* Cd4MgS3SeTe (Pm): revM06 (remark: doubtful: it includes the strain energy of another functional's geometry) alloy formation enthalpy from the R3m parent compounds MgCd4S3Se2 and MgCd4S3Te2 0.834 meV atom⁻¹